Simulation summary

Compound, Space group, System, Theory, Result
ordered W0.5Mo0.5N, Imm2, -, DFT (PBEsol), V/N 9.9 Å³/atom
Mo2SSe2Te, P3m1, -2.25% uniaxial strain along [0001], DFT-LDA, calculated min. direct gap 0.837 eV